We ran r2SCAN+rVV10 on a neutral Ge vacancy (next to 4 Sn) in SnGe [P-4m2] (32-atom cell, Ge-rich) (remark: doubtful: it includes the strain energy of another functional's geometry) and found that its defect formation enthalpy ΔHf is 1.36 eV.
When neutral antisite Hf on the Te sublattice (HfTe) in ZrHf₃Se₆Te₂ [P2/m] (pure-element reservoirs, 24-atom supercell) is calculated with rVV10, the defect formation enthalpy ΔHf is 3.09 eV.
We ran GGA-PBEsol on neutral antisite Pt on the Cu sublattice (PtCu) in Cu₂Pt₅Nb [C2/m] (pure-element reservoirs, 32-atom supercell) (remark: doubtful: it relaxed to a cell whose proportions differ from the given one's by over 8%) and found that its defect formation enthalpy ΔHf is 0.50 eV.
We ran r²SCAN on a neutral Al-on-In antisite (site 2 of 5) in In7AlAs8 [Pmm2] (32-atom cell, from the pure elements) and found that its defect formation enthalpy ΔHf is -0.38 eV.